Simulation summary

Calculations on NaAu3S2 (space group C2/m) with HSE06@PBE yield a calculated minimum direct energy gap of 2.034 eV.
Calculations on antifluorite Li<sub>2</sub>O (under 16 GPa) with HSE06@PBE yield a calculated minimum direct energy gap of 8.283 eV.
Calculations on InSc<sub>2</sub>N<sub>3</sub> (space group Immm) with MS2 yield a calculated minimum direct energy gap of 2.010 eV.
Calculations on RbCsI<sub>2</sub> (space group P4/mmm) with AM05 yield a calculated minimum direct energy gap of 3.505 eV.